Calculated properties

Task: estimate the r²SCAN result for trigonal BiPdSbO6 (P312).
Answer: most intense Raman peak 579 1/cm, percent of the area under the Raman spectrum due to the strongest band 37, scattering efficiency of the strongest Raman line 4100 ×10⁻⁹ per cm per sr, Raman efficiency summed over all modes 11000 ×10⁻⁹ per cm per sr and average electronic contribution to the dielectric constant 6.88

Task: estimate the r²SCAN result for trigonal SrGe4O9 (P321).
Answer: most intense Raman peak 565 1/cm, percent of the area under the Raman spectrum due to the strongest band 18, scattering efficiency of the strongest Raman line 62 ×10⁻⁹ per cm per sr, Raman efficiency summed over all modes 350 ×10⁻⁹ per cm per sr and average electronic contribution to the dielectric constant 3.21

Task: estimate the r²SCAN result for orthorhombic Ba4Ti3O10 (barium titanium oxide) (Fmm2).
Answer: most intense Raman peak 293 1/cm, percent of the area under the Raman spectrum due to the strongest band 20, scattering efficiency of the strongest Raman line 830 ×10⁻⁹ per cm per sr, Raman efficiency summed over all modes 4100 ×10⁻⁹ per cm per sr and average electronic contribution to the dielectric constant 4.99

Q: What does r²SCAN give for calcium metagermanate wollastonite (P-1)?
A: The most intense Raman peak is 806 1/cm, the percent of the area under the Raman spectrum due to the strongest band is 21, the scattering efficiency of the strongest Raman line is 58 ×10⁻⁹ per cm per sr, the Raman efficiency summed over all modes is 280 ×10⁻⁹ per cm per sr and the average electronic contribution to the dielectric constant is 2.95.

Q: What does r²SCAN+rVV10 and r²SCAN give for Tl4SiS4 (Cc)?
A: The most intense Raman peak is 69 1/cm, the percent of the area under the Raman spectrum due to the strongest band is 17, the scattering efficiency of the strongest Raman line is 1300 ×10⁻⁹ per cm per sr, the Raman efficiency summed over all modes is 7300 ×10⁻⁹ per cm per sr and the average electronic contribution to the dielectric constant is 7.24.

Q: What does r²SCAN give for Y3InO6 (Cmc21)?
A: The most intense Raman peak is 563 1/cm, the percent of the area under the Raman spectrum due to the strongest band is 18, the scattering efficiency of the strongest Raman line is 91 ×10⁻⁹ per cm per sr, the Raman efficiency summed over all modes is 490 ×10⁻⁹ per cm per sr and the average electronic contribution to the dielectric constant is 4.12.

Q: What does r²SCAN give for orthorhombic lithium hydrogen selenite (P212121)?
A: The most intense Raman peak is 573 1/cm, the percent of the area under the Raman spectrum due to the strongest band is 14, the scattering efficiency of the strongest Raman line is 76 ×10⁻⁹ per cm per sr, the Raman efficiency summed over all modes is 530 ×10⁻⁹ per cm per sr and the average electronic contribution to the dielectric constant is 2.66.

Q: What does r²SCAN+rVV10 and r²SCAN give for YInSe2 (R3m)?
A: The most intense Raman peak is 163 1/cm, the percent of the area under the Raman spectrum due to the strongest band is 57, the scattering efficiency of the strongest Raman line is 2400 ×10⁻⁹ per cm per sr, the Raman efficiency summed over all modes is 4200 ×10⁻⁹ per cm per sr and the average electronic contribution to the dielectric constant is 8.82.

Q: What does r²SCAN give for cubic intermetallic MgTiIrAl (F-43m)?
A: The most intense Raman peak is 280 1/cm, the percent of the area under the Raman spectrum due to the strongest band is 86, the scattering efficiency of the strongest Raman line is 6500 ×10⁻⁹ per cm per sr, the Raman efficiency summed over all modes is 7500 ×10⁻⁹ per cm per sr and the average electronic contribution to the dielectric constant is 18.96.

Task: estimate the r²SCAN result for orthorhombic LaBS3 (Pna21).
Answer: most intense Raman peak 162 1/cm, percent of the area under the Raman spectrum due to the strongest band 13, scattering efficiency of the strongest Raman line 180 ×10⁻⁹ per cm per sr, Raman efficiency summed over all modes 1400 ×10⁻⁹ per cm per sr and average electronic contribution to the dielectric constant 5.92

Task: estimate the r²SCAN+rVV10 and r²SCAN result for monoclinic Si2TeSe3 (Cm).
Answer: most intense Raman peak 225 1/cm, percent of the area under the Raman spectrum due to the strongest band 39, scattering efficiency of the strongest Raman line 2500 ×10⁻⁹ per cm per sr, Raman efficiency summed over all modes 6400 ×10⁻⁹ per cm per sr and average electronic contribution to the dielectric constant 5.28

Task: estimate the r²SCAN result for monoclinic ZnBe2Se3 (zinc beryllium selenide) (Cc).
Answer: most intense Raman peak 189 1/cm, percent of the area under the Raman spectrum due to the strongest band 27, scattering efficiency of the strongest Raman line 130 ×10⁻⁹ per cm per sr, Raman efficiency summed over all modes 470 ×10⁻⁹ per cm per sr and average electronic contribution to the dielectric constant 5.86

Task: estimate the r²SCAN result for hexagonal intermetallic ThZn2 (P6/mmm).
Answer: most intense Raman peak 191 1/cm

Task: estimate the r²SCAN result for monoclinic RuPS (P21/c).
Answer: most intense Raman peak 272 1/cm, percent of the area under the Raman spectrum due to the strongest band 28, scattering efficiency of the strongest Raman line 11000 ×10⁻⁹ per cm per sr, Raman efficiency summed over all modes 39000 ×10⁻⁹ per cm per sr and average electronic contribution to the dielectric constant 17.03

Q: What does r²SCAN give for Ca5NbN5 (Cm)?
A: The most intense Raman peak is 465 1/cm, the percent of the area under the Raman spectrum due to the strongest band is 15, the scattering efficiency of the strongest Raman line is 1300 ×10⁻⁹ per cm per sr, the Raman efficiency summed over all modes is 9100 ×10⁻⁹ per cm per sr and the average electronic contribution to the dielectric constant is 5.81.

Q: What does r²SCAN give for barytocalcite barium calcium carbonate?
A: The most intense Raman peak is 1097 1/cm, the percent of the area under the Raman spectrum due to the strongest band is 18, the scattering efficiency of the strongest Raman line is 30 ×10⁻⁹ per cm per sr, the Raman efficiency summed over all modes is 160 ×10⁻⁹ per cm per sr and the average electronic contribution to the dielectric constant is 2.73.